compound & symmetry & case & theory & formation enthalpy [eV/atom] & experimental value \\
\hline
perovskite HoVO$_{3}$ & - & - & r2SCAN+U & -3.33 & - \\
Hf$_{3}$SnO$_{8}$ & P2 & - & DFT-r2SCAN & -3.31 & - \\
Mg$_{2}$VO$_{3}$ & Immm & - & DFT-HSE06 & -2.69 & - \\
Ti$_{2}$GeO$_{6}$ & P-31m & - & DFT-r2SCAN & -2.69 & - \\
potassium tellurate(VI) & Cmce & - & DFT-r2SCAN & -1.54 & - \\
La12Ni6Hg & Im-3 & - & r2SCAN+rVV10 & -0.27 & - \\
BaPdSb$_{2}$ & P4/nmm & - & r2SCAN+rVV10 & -0.80 & - \\
Sc$_{2}$FeAl$_{8}$ & P4/mmm & - & DFT-r2SCAN & -0.41 & - \\
arsenopyrite iron arsenide sulfide & - & - & DFT-r2SCAN & -0.36 & - \\
Rb$_{2}$TiTeO$_{6}$ & R3 & - & DFT-r2SCAN & -2.08 & - \\
LuAlO3 & Pnma & - & DFT-r2SCAN & -3.61 & - \\
CaCo$_{3}$O(PO$_{4}$)$_{3}$ & P2$_{1}$/m & - & r2SCANh & -2.17 & - \\
Ag$_{2}$In$_{2}$TeS$_{3}$ & C2 & - & DFT-r2SCAN & -0.51 & - \\
SrO2 & Immm & - & DFT-r2SCAN & -2.08 & SrO2 (I4/mmm): formation enthalpy = -156.4 kcal/mol (single crystal, 298 K) \\
Bi$_{2}$ZnO$_{4}$ & C2/m & - & r2SCAN+rVV10 & -1.38 & - \\
Ti$_{12}$Ga$_{4}$BC$_{8}$ & P-6m2 & treated as non-magnetic & DFT-r2SCAN & -0.83 & - \\